Calculated properties

| Crystal | Space group | System | lab value | Method | Remark | Result |
|---|---|---|---|---|---|---|
| K₂ClBr | R-3m, rhombohedral | (11-20) surface, slab thickness = 4.4 Å | - | LDA | - | E_vac − E_VBM 6.06 eV |
| Si₆CSn₃Ge₂ | Cm, monoclinic | - | - | r2SCAN | doubtful: it includes the strain energy of another functional's geometry | formation energy referenced to the Cm phases of Si₆CSn₅ and Si₆CGe₅ 92.28 meV per atom |
| HfSnS4 | C2/m | sheet, 1 layer | - | rev-vdW-DF2 | - | E_vac − E_VBM 6.71 eV |
| Sn₂Ge₃Si₃ | P3m1, trigonal | - | - | GFN1-xTB (tight binding) | - | bulk modulus 68 GPa |
| AgAl | Pmmn | neutral Al vacancy, under -1.2% of biaxial strain in the (010) plane, 32-atom cell | - | r2SCAN | - | DOS within ~0.4 eV of EF 0.252 states/eV per atom |
| ScCuSi | P-62m, hexagonal | (10-10) surface, slab thickness = 5.5 Å | - | PW91 | doubtful: it includes the strain energy of another functional's geometry | surface energy per unit area 1.95 J/m^2 |
| copper | - | (001) surface, slab thickness = 7.3 Å | work function 4.6 eV (single crystal, (001) face) | r2SCAN | - | electron work function 4.52 eV |
| TiMoN₂ | P-3m1, trigonal | neutral Ti on the Mo site, 36-atom cell, μi = μi(pure element) | - | r2SCAN | - | energy of formation -2.07 eV |
| rokühnite (H₄FeO₂Cl₂) | - | - | - | PBEsol+U | - | largest local magnetic moment (spin contribution) 3.794 μ_B |
| TiSn₃S₈ | R-3m, rhombohedral | - | - | rSCAN | - | calculated maximum bandgap in the neighbourhood of the Fermi energy 0.867 eV; calculated occupied-unoccupied gap 0.867 eV |
| SnPtS₂Se₂ | Pm, monoclinic | two-dimensional structure, 3 layers thick | - | PBE+D3(BJ) | - | average electron effective mass 0.91 m₀ |
| In₂Al₂BAs₅ | Cm, monoclinic | - | - | PBEsol+D3(BJ) | doubtful: it includes the strain energy of another functional's geometry | E_form -0.09 eV/atom |